DFT results

According to GGA-PBE, ClLiNNb in No. 187 (at 3 GPa) has a D(E) averaged from about 0.2 eV below to about 0.2 eV above E<sub>F</sub> of 0.499 states/eV per atom.